First-principles data

- CdO6Zn5 (space group Cm): r2SCAN lattice constant a 17.10 angstrom, lattice parameter b 3.262 angstrom, unit cell dimension c 5.686 angstrom, cell angle beta (conventional cell) 109.4 deg
- magnesium aluminate spinel (space group Fd-3m), point defect Lu_Mg, sublattice concentration 1/8: r2SCAN lattice constant a 8.158 angstrom, mean distance between the dopant and its 4 nearest neighbours 2.051 angstrom, change in cell volume per atom 2.747 %
- MgO3V (space group Cmcm): PBEsol lattice constant a 5.235 angstrom, lattice parameter b 10.14 angstrom, unit cell dimension c 5.219 angstrom, ρ_calc 2.954 g/cm^3, mean NN distance 1.824 angstrom, mean nearest-neighbour (NN) distance of magnesium for a coordination number of 5 2.025 angstrom
- Al3Zn2 (space group P-3m1), point defect Ni_Al (next to 6 Al and 6 Zn), sublattice concentration 1/21: r2SCAN lattice constant a 2.781 angstrom, unit cell dimension c 11.34 angstrom, mean distance between the dopant and its 12 nearest neighbours 2.700 angstrom, change in cell volume per atom -1.690 %
- Mo6Ta (space group I4/mmm): r2SCAN lattice constant a 3.167 angstrom, unit cell dimension c 22.25 angstrom, ρ_calc 11.26 g/cm^3, mean NN distance 2.723 angstrom, shortest interatomic distance d_min 2.712 angstrom
- GeNiPd (space group P4/nmm), point defect Ga_Ni, sublattice concentration 1/8: r2SCAN lattice constant a 3.629 angstrom, unit cell dimension c 6.285 angstrom, mean distance between the dopant and its 8 nearest neighbours 2.533 angstrom, change in cell volume per atom 2.231 %
- CaRhCoP2 (space group I-4m2): PBEsol lattice constant a 3.890 angstrom, unit cell dimension c 9.553 angstrom, ρ_calc 6.062 g/cm^3, mean NN distance 2.440 angstrom, shortest interatomic distance d_min 2.304 angstrom
- Ba2LaRuO6 (space group P-1): r2SCAN (remark: not the ground state) lattice constant a 6.025 angstrom, lattice parameter b 6.026 angstrom, unit cell dimension c 6.061 angstrom
- Al4ScY (space group F-43m), point defect Zr_Sc, sublattice concentration 1/8: r2SCAN lattice constant a 7.709 angstrom, mean distance between the dopant and its 16 nearest neighbours 3.221 angstrom, change in cell volume per atom -0.219 %
- In3S4 (space group I4_1/amd), point defect Zn_In (6-fold site), sublattice concentration 1/12: r2SCAN (remark: doubtful: the k-mesh, or the interpolation on it, may be too coarse) lattice constant a 7.749 angstrom, unit cell dimension c 10.96 angstrom
- Ca2In3Pd2 (space group C2/m): r2SCAN lattice constant a 10.44 angstrom, lattice parameter b 4.465 angstrom, unit cell dimension c 7.538 angstrom, ρ_calc 6.595 g/cm^3, mean NN distance 2.804 angstrom, cell angle beta (conventional cell) 114.1 deg
- 3R-tungsten disulfide: r²SCAN+D3(BJ) lattice constant a 3.171 angstrom, unit cell dimension c 18.56 angstrom, ρ_calc 7.646 g/cm^3, mean NN distance 2.405 angstrom, mean nearest-neighbour (NN) distance of sulfur for a coordination number of 3 2.405 angstrom; vs experiment: a = 3.162, c = 18.5 Å (rhombohedral), density = 7.73 g/cm³ (3R)